{"compound": "AlGaCdSTe2Se", "space_group": "#1", "method": "PBEsol", "longitudinal speed of sound in a polycrystal [km/s]": 3.481, "transverse speed of sound in a polycrystal [km/s]": 1.954, "elastic Debye temperature [K]": 213.9}
{"compound": "TiZr3N2", "space_group": "#38", "method": "PBEsol", "longitudinal speed of sound in a polycrystal [km/s]": 7.107, "transverse speed of sound in a polycrystal [km/s]": 3.977, "elastic Debye temperature [K]": 536.9}
{"compound": "Ti2Nb2CN", "space_group": "#6", "method": "PBEsol", "remark": "doubtful: it relaxed to a cell whose proportions differ from the given one's by over 8%", "longitudinal speed of sound in a polycrystal [km/s]": 7.429, "transverse speed of sound in a polycrystal [km/s]": 4.023, "elastic Debye temperature [K]": 568.8}
{"compound": "InAl5As6", "space_group": "C222", "method": "r2SCAN", "longitudinal speed of sound in a polycrystal [km/s]": 5.620, "transverse speed of sound in a polycrystal [km/s]": 3.204, "elastic Debye temperature [K]": 369.2}
{"compound": "SrBaH3Br", "space_group": "#12", "method": "PBEsol", "longitudinal speed of sound in a polycrystal [km/s]": 3.771, "transverse speed of sound in a polycrystal [km/s]": 2.159, "elastic Debye temperature [K]": 267.6}
{"compound": "rock-salt AgCl", "space_group": "Fm-3m", "experiment": "longitudinal speed of sound = 3.114 km/s (rock salt, 295 K, Hill average of single-crystal elastic constants, ultrasonic pulse), transverse speed of sound = 1.206 km/s (rock salt, 300 K, Hill average of single-crystal constants, ultrasonic pulse), Debye temperature = 183 K (298 K, calorimetric, fitted to room-temperature data)", "method": "r2SCAN", "longitudinal speed of sound in a polycrystal [km/s]": 3.323, "transverse speed of sound in a polycrystal [km/s]": 1.195, "elastic Debye temperature [K]": 145.9}
{"compound": "GaY4Si3", "space_group": "#8", "method": "PBEsol", "remark": "doubtful: it relaxed to a cell whose proportions differ from the given one's by over 8%", "longitudinal speed of sound in a polycrystal [km/s]": 6.015, "transverse speed of sound in a polycrystal [km/s]": 3.650, "elastic Debye temperature [K]": 431.4}
{"compound": "Li3PTe4", "space_group": "#215", "method": "PET-OMAD-S (machine-learned potential)", "longitudinal speed of sound in a polycrystal [km/s]": 1.961, "transverse speed of sound in a polycrystal [km/s]": 1.011, "elastic Debye temperature [K]": 100.3}
{"compound": "HfNb5Au2", "space_group": "P-4m2", "method": "PBEsol", "longitudinal speed of sound in a polycrystal [km/s]": 4.848, "transverse speed of sound in a polycrystal [km/s]": 2.445, "elastic Debye temperature [K]": 313.1}
{"compound": "InAg4Y", "space_group": "#216", "method": "SevenNet-l3i5 (machine-learned potential)", "longitudinal speed of sound in a polycrystal [km/s]": 3.379, "transverse speed of sound in a polycrystal [km/s]": 1.331, "elastic Debye temperature [K]": 163.0}
{"compound": "CuZn2CoMg2", "space_group": "#12", "method": "HSE06", "longitudinal speed of sound in a polycrystal [km/s]": 5.218, "transverse speed of sound in a polycrystal [km/s]": 2.861, "elastic Debye temperature [K]": 387.2}
{"compound": "Zn2Cd2Mg2Te5Se", "space_group": "#6", "method": "PBEsol", "longitudinal speed of sound in a polycrystal [km/s]": 3.529, "transverse speed of sound in a polycrystal [km/s]": 1.727, "elastic Debye temperature [K]": 184.7}
{"compound": "Li2Na2Cs4TeSe3", "space_group": "#42", "method": "PBEsol", "longitudinal speed of sound in a polycrystal [km/s]": 2.776, "transverse speed of sound in a polycrystal [km/s]": 1.516, "elastic Debye temperature [K]": 158.4}
{"compound": "GaCoRuTi", "space_group": "#216", "method": "SevenNet-0 (machine-learned potential)", "longitudinal speed of sound in a polycrystal [km/s]": 5.649, "transverse speed of sound in a polycrystal [km/s]": 2.475, "elastic Debye temperature [K]": 349.8}
{"compound": "Al2IrRh", "space_group": "#225", "method": "PET-OMAD-S (machine-learned potential)", "longitudinal speed of sound in a polycrystal [km/s]": 5.651, "transverse speed of sound in a polycrystal [km/s]": 3.102, "elastic Debye temperature [K]": 435.2}
{"compound": "TaNbPt8", "space_group": "P4/m", "method": "HSE06", "longitudinal speed of sound in a polycrystal [km/s]": 4.495, "transverse speed of sound in a polycrystal [km/s]": 2.165, "elastic Debye temperature [K]": 290.9}